Computed values

| crystal | system | functional | remark | dissociation energy at 0 K [eV] |
|---|---|---|---|---|
| gas-phase dissociation GeMe2(CF3)⁻ → GeMe(CF3) + CH3⁻ | - | ωB97M-V//ωB97X-D3(BJ) | not checked against measurements | 4.03 |
| the gas-phase dissociation InHCl⁺ → InCl + H⁺ | - | ωB97M-V//ωB97X-D3(BJ) | not checked against measurements | 6.91 |
| the gas-phase dissociation SiH(OMe)2⁺ → SiH(OMe)⁺ + OCH3 | - | ωB97M-V//ωB97X-D3(BJ) | not checked against measurements | 5.33 |
| gas-phase dissociation TaCl3(NMe2)⁻ → TaCl3 + NMe2⁻ | - | ωB97M-V//ωB97X-D3(BJ) | not checked against measurements; a ground state's spin is unsure; spin-contaminated | 4.37 |
| the gas-phase dissociation SiH2(NMe2)⁻ → SiH(NMe2)⁻ + H | - | ωB97M-V//ωB97X-D3(BJ) | not checked against measurements | 3.22 |
| anion dissociation (GeBr₂⁻ → GeBr + Br⁻, gas phase) | - | ωB97M-V//ωB97X-D3(BJ) | not checked against measurements | 1.72 |
| the gas-phase dissociation AlCl3(PMe3)⁻ (in loosely held pieces) → AlCl2(PMe3) + Cl⁻ | - | ωB97M-V//ωB97X-D3(BJ) | not checked against measurements; the ion is at best metastable; a dipole-bound anion wouldn't show in this basis | 1.80 |
| O⁺ elimination from MnO₂Cl⁺ in vacuum to yield MnOCl | - | ωB97M-V//ωB97X-D3(BJ) | not checked against measurements; unsure, as CCSD(T) disagrees; the double hybrid and the other functionals disagree; spin-contaminated | 5.71 |
| the gas-phase dissociation Cr(OH)⁻ → Cr⁻ + OH | - | ωB97M-V//ωB97X-D3(BJ) | not checked against measurements | 3.84 |
| the gas-phase dissociation Ga(OH2)⁺ → Ga + H2O⁺ | - | ωB97M-V//ωB97X-D3(BJ) | not checked against measurements | 7.59 |
| the gas-phase dissociation GaCl2(StBu)⁻ → GaCl(StBu) + Cl⁻ | - | ωB97M-V//ωB97X-D3(BJ) | not checked against measurements | 2.10 |
| gas-phase dissociation RuCpEt(CO)2⁺ → RuCpEt(CO)⁺ + CO | - | ωB97M-V//ωB97X-D3(BJ) | not checked against measurements | 0.81 |
| the gas-phase dissociation SOI2⁺ (rearranged) → SI2⁺ + O | - | ωB97M-V//ωB97X-D3(BJ) | not checked against measurements | 3.18 |
| gas-phase unimolecular decomposition of the Si(CF₃)F₂ cation to the SiF₂ cation and neutral CF₃ | - | ωB97M-V//ωB97X-D3(BJ) | not checked against measurements | 3.32 |
| gas-phase fragmentation of the ZrF₂(NH₂)⁻ anion to ZrF(NH₂)⁻ and atomic fluorine | - | ωB97M-V//ωB97X-D3(BJ) | not checked against measurements | 6.82 |
| gas-phase dissociation V(NEtMe)3⁻ → V(NEtMe)2 + NEtMe⁻ | - | ωB97M-V//ωB97X-D3(BJ) | not checked against measurements | 3.14 |
| PH₃ neutral loss (AgCl(PH₃)⁻ → AgCl⁻, gas phase) | - | ωB97M-V//ωB97X-D3(BJ) | not checked against measurements | 0.12 |
| gas-phase dissociation GeH3(OSiMe3)⁻ → GeH2(OSiMe3) + H⁻ | - | ωB97M-V//ωB97X-D3(BJ) | not checked against measurements; the ion is at best metastable | 2.23 |
| gas-phase dissociation HfCp2Br⁺ → HfCpBr + Cp⁺ | - | ωB97M-V//ωB97X-D3(BJ) | not checked against measurements; a ground state's spin is unsure; spin-contaminated | 6.98 |
| the gas-phase dissociation WCp2H⁺ → WCpH + Cp⁺ | - | ωB97M-V//ωB97X-D3(BJ) | not checked against measurements | 7.87 |
| gas-phase dissociation Ir(EtCp)(cod)⁺ → Ir(EtCp) + cod⁺ | cod: 1,5-cyclooctadiene | ωB97M-V//ωB97X-D3(BJ) | not checked against measurements | 7.17 |
| the gas-phase dissociation GeMe2(NH2)⁻ → GeMe2⁻ + NH2 | - | ωB97M-V//ωB97X-D3(BJ) | not checked against measurements | 3.25 |
| gas-phase dissociation GeMe3I⁻ (in loosely held pieces) → GeMe2I⁻ + CH3 | - | ωB97M-V//ωB97X-D3(BJ) | not checked against measurements | 1.26 |
| gas-phase dissociation Rh(hfac)(cod)⁻ → Rh(hfac)⁻ + cod | cod: 1,5-cyclooctadiene, hfac: hexafluoroacetylacetonato | ωB97M-V//ωB97X-D3(BJ) | not checked against measurements; spin-contaminated | 3.47 |
| anion dissociation (SiI₄⁻ → SiI₃ + I⁻, gas phase) | - | ωB97M-V//ωB97X-D3(BJ) | not checked against measurements | 1.65 |
| AsH₃ neutral loss (GaH₂(AsH₃)⁻ → GaH₂⁻, gas phase) | - | ωB97M-V//ωB97X-D3(BJ) | not checked against measurements | 0.24 |
| gas-phase dissociation CuCp(C2Me2)⁻ → CuCp⁻ + MeC≡CMe | C2Me2: 2-butyne | ωB97M-V//ωB97X-D3(BJ) | not checked against measurements; a structure keeps a stray imaginary mode; the ion is at best metastable; a dipole-bound anion wouldn't show in this basis | 0.78 |
| gas-phase dissociation Se(vinyl)Cl⁻ → SeCl⁻ + C2H3 | - | ωB97M-V//ωB97X-D3(BJ) | not checked against measurements | 2.25 |
| unimolecular decomposition of isolated Sr(O₂CH)⁺ to O₂CH and Sr⁺ | - | ωB97M-V//ωB97X-D3(BJ) | not checked against measurements | 5.38 |
| gas-phase dissociation Cu(NHMe)⁻ → Cu + NHMe⁻ | - | ωB97M-V//ωB97X-D3(BJ) | not checked against measurements | 2.43 |
| gas-phase dissociation Si(nPr)(OMe)⁻ → Si(OMe) + nPr⁻ | - | ωB97M-V//ωB97X-D3(BJ) | not checked against measurements | 3.17 |
| anion dissociation (CCl₃O⁻ → CCl₃ + O⁻, gas phase) | parent molecule: trichloromethoxy radical | ωB97M-V//ωB97X-D3(BJ) | not checked against measurements | 7.00 |